{"compound": "Ba6Tc5O18", "space_group": "R-3m", "method": "PBEsol", "maximum magnetic moment on an individual atom [μB]": 0.91, "saturation magnetic polarisation J_s [T]": 0.00, "absolute spin polarisation at the Fermi level [%]": 16}
{"compound": "La3GdO", "space_group": "Pm-3m, cubic", "method": "r2SCAN+rVV10", "maximum magnetic moment on an individual atom [μB]": 7.82, "saturation magnetic polarisation J_s [T]": 0.00, "absolute spin polarisation at the Fermi level [%]": 0.00, "FM stabilisation energy against the most favourable competing order [meV per magnetic atom]": -133}
{"compound": "Sc4MgSi2", "space_group": "P4/mmm", "method": "r2SCAN", "maximum magnetic moment on an individual atom [μB]": 0.22, "saturation magnetic polarisation J_s [T]": 0.00, "absolute spin polarisation at the Fermi level [%]": 0.00, "FM stabilisation energy against the most favourable competing order [meV per magnetic atom]": -7}
{"compound": "Nb4Mn6NiBe", "space_group": "P-3m1, trigonal", "method": "r2SCAN", "maximum magnetic moment on an individual atom [μB]": 2.96, "saturation magnetic polarisation J_s [T]": 0.00, "absolute spin polarisation at the Fermi level [%]": 0.00, "FM stabilisation energy against the most favourable competing order [meV per magnetic atom]": -123.1}
{"compound": "Ba3Sr6La6Al6Re4O35", "space_group": "Immm, orthorhombic", "method": "r2SCAN", "maximum magnetic moment on an individual atom [μB]": 1.10, "saturation magnetic polarisation J_s [T]": 0.00, "FM stabilisation energy against the most favourable competing order [meV per magnetic atom]": -393}
{"compound": "infinite-layer CaCuO2", "method": "r2SCAN+U", "maximum magnetic moment on an individual atom [μB]": 0.55, "saturation magnetic polarisation J_s [T]": 0.00, "FM stabilisation energy against the most favourable competing order [meV per magnetic atom]": -146.8, "observed": "ordered moment = 0.51 μB (for Cu)"}
{"compound": "NiAs-type CoSb", "space_group": "P63/mmc", "method": "r2SCAN+rVV10", "maximum magnetic moment on an individual atom [μB]": 0.65, "saturation magnetic polarisation J_s [T]": 0.00, "absolute spin polarisation at the Fermi level [%]": 0.00, "FM stabilisation energy against the most favourable competing order [meV per magnetic atom]": -10}
{"compound": "RbTiCdAs2", "space_group": "I-4m2, tetragonal", "method": "r2SCAN", "remark": "the magnetic order is undecided", "maximum magnetic moment on an individual atom [μB]": 0.90, "saturation magnetic polarisation J_s [T]": 0.09, "absolute spin polarisation at the Fermi level [%]": 99, "FM stabilisation energy against the most favourable competing order [meV per magnetic atom]": 1}
{"compound": "Ti2VGa", "space_group": "Fm-3m, cubic", "method": "r2SCAN", "maximum magnetic moment on an individual atom [μB]": 1.82, "saturation magnetic polarisation J_s [T]": 0.30, "absolute spin polarisation at the Fermi level [%]": 27, "FM stabilisation energy against the most favourable competing order [meV per magnetic atom]": 123}
{"compound": "NbMn3Al8", "space_group": "Pmmm, orthorhombic", "method": "r2SCAN", "maximum magnetic moment on an individual atom [μB]": 2.74, "saturation magnetic polarisation J_s [T]": 0.00, "absolute spin polarisation at the Fermi level [%]": 0.00}
{"compound": "NiIrCu", "space_group": "P4/nmm, tetragonal", "method": "r2SCAN", "maximum magnetic moment on an individual atom [μB]": 0.62, "saturation magnetic polarisation J_s [T]": 0.00, "absolute spin polarisation at the Fermi level [%]": 0.00, "FM stabilisation energy against the most favourable competing order [meV per magnetic atom]": -10}
{"compound": "CuCoAuSe3", "space_group": "P2_1/c, monoclinic", "method": "r2SCAN+rVV10", "remark": "the magnetic order is undecided", "maximum magnetic moment on an individual atom [μB]": 1.07, "saturation magnetic polarisation J_s [T]": 0.00, "absolute spin polarisation at the Fermi level [%]": 0.00, "FM stabilisation energy against the most favourable competing order [meV per magnetic atom]": -2}